First-principles data

compound  space group  case  theory  remark  result
Sr<sub>2</sub>CaB<sub>2</sub>O<sub>6</sub>  R-3m  N<sub>O</sub> defect  r²SCAN with HSE06 band edges  The perfect crystal gains by a distortion that a defect or a carrier set off in another calculation, so it is probably unstable at 0 K, and these numbers are for the undistorted form  unpaired electrons (charge +1) 0.00; unpaired electrons (charge 0) 1; unpaired electrons (charge -1) 0.00
anatase TiO<sub>2</sub>  -  pair of O_Ti and Ti_O antisite defects, charge: 0  r2SCAN meta-GGA  ends as another defect, in which an exchanged atom lies far from the site that it was given  energy to exchange two nearby atoms 12.44 eV
(31-1) Zr<sub>4</sub>N<sub>3</sub> surface  C2/m  Zr<sub>4</sub>N<sub>3</sub> termination above Zr<sub>4</sub>N<sub>3</sub>  r2SCAN meta-GGA  -  tensile surface stress averaged over directions 3.8 N/m
CuAlS<sub>1.792</sub>Te<sub>0.208</sub>  I-42d  chemically disordered alloy  r²SCAN+rVV10  -  mean nearest neighbour distances (Cu–Te) 2.54 Å; mean nearest neighbour distances (Cu–S) 2.31 Å; mean nearest neighbour distances (Al–Te) 2.55 Å; mean nearest neighbour distances (Al–S) 2.27 Å
BiBa<sub>2</sub>SbO<sub>6</sub>  R-3  N<sub>O</sub> defect, at the defect's most favorable μ limit  r²SCAN with HSE06 band edges  -  formation energy with Fermi level at valence band top (charge 0) 3.43 eV; formation energy with Fermi level at valence band top (charge -1) 4.20 eV
tetragonal scheelite VBiO<sub>4</sub>  -  -  r²SCAN with HSE06 band edges  only lower bounds  p type limit above valence band 1.28 eV; n type limit below conduction band 0.26 eV
(010) SiTe surface  Cmc2<sub>1</sub>  Te termination above Si, from the bulk band edges  HSE06 hybrid DFT  -  electron affinity 3.90 eV
fluorite-type BaF<sub>2</sub>  -  V<sub>F</sub><sup>0</sup> defect, net charge 0, unpaired electrons: 1  r2SCAN meta-GGA  not checked against measurements  formation energy (against half a free F2 molecule) 6.72 eV